Compound	Space group	Functional	States at the Fermi level [per eV per atom]
V<sub>4</sub>Rh<sub>4</sub>Ir<sub>5</sub>	I4/m	DFT (r2SCAN)	0.83
Sc<sub>3</sub>Mg<sub>3</sub>Rh<sub>2</sub>	P-62m	DFT (r2SCAN)	0.62
Ti<sub>2</sub>IrZn<sub>2</sub>	Cmmm	DFT (r2SCAN)	0.56
SrPd2Sn2	I4/mmm	DFT (r2SCAN)	0.52
Y<sub>5</sub>Ir<sub>2</sub>Au	I4/mcm	DFT (r2SCAN)	0.61
Y<sub>2</sub>MgHfN	P4/mmm	DFT (r2SCAN)	0.78
Mn4GaGe3	R3	DFT (r2SCAN)	0.56
Y2Sc2BiP	I4mm	DFT (r2SCAN)	0.58
Y<sub>4</sub>P<sub>3</sub>Se	I4/mmm	DFT (r2SCAN)	0.20
LuRh<sub>3</sub>C	Pm-3m	DFT (r2SCAN)	0.079
Ti<sub>6</sub>Mn<sub>5</sub>Fe	Immm	DFT (r2SCAN)	0.84
CuPdPtSe<sub>4</sub>	Imma	DFT (r2SCAN)	0.47
InBi	Immm	r2SCAN+rVV10	0.41
Sr<sub>2</sub>PtGe<sub>2</sub>	C2/m	DFT (r2SCAN)	0.45
Mn<sub>5</sub>Pt<sub>6</sub>Cu	Immm	DFT (r2SCAN)	0.18
YbY<sub>2</sub>RhPd<sub>2</sub>Pb<sub>3</sub>	Amm2	DFT (r2SCAN)	0.85
YSbS	I4/mmm	DFT (r2SCAN)	0.084
Zr<sub>6</sub>N	P-31m	DFT (r2SCAN)	0.84
AuAl	P2<sub>1</sub>/m	DFT (r2SCAN)	0.21
Na<sub>3</sub>Tl<sub>2</sub>NbSe<sub>6</sub>	C2/m	r2SCAN+rVV10	0.13
MgTiNb	Cmme	DFT (r2SCAN)	0.88
stannite Cu<sub>2</sub>HgSnS<sub>4</sub>	-	DFT (r2SCAN)	0.003
Mo6Fe7	R-3m	DFT (r2SCAN)	0.95
Ni<sub>3</sub>PtGe<sub>4</sub>	Pm	DFT (r2SCAN)	0.32
ordered Hf<sub>1.5</sub>Zr<sub>1.5</sub>In	Pmmm	DFT (r2SCAN)	0.72
Pd<sub>2</sub>MnAl	P4/mmm	DFT (r2SCAN)	0.25
LaCuGa<sub>11</sub>	C2/m	DFT (r2SCAN)	0.39
NbIr	P2<sub>1</sub>/m	DFT (r2SCAN)	0.60
Y4GeTe3	I4/mmm	r2SCAN+rVV10	0.37
Cu2Au3Al	Cmmm	DFT (r2SCAN)	0.27
Zr<sub>6</sub>NiZn<sub>5</sub>	Immm	DFT (r2SCAN)	0.30
InSn<sub>3</sub>	P2<sub>1</sub>/m	DFT (r2SCAN)	0.46